First-principles data

Compound	Case	Functional	Remark	Solution energy (taking up hexagonal La2O3 and HF and giving off monoclinic HfO2 and H2O) [eV per La]
a free-standing (001) film of 6 cation layers cut from polar orthorhombic (Pca21) HfO2	polar axis c, 1×2 cell, with 2 × (OH⁻ added on the positive face and H⁺ added on the negative face), doped with 1 La for Hf and 1 F for O per 52 Å² cell, dopants in the outermost cation layer at the polarization's positive face	r2SCAN on r2SCAN+rVV10 geometries	not checked against measurements	-2.436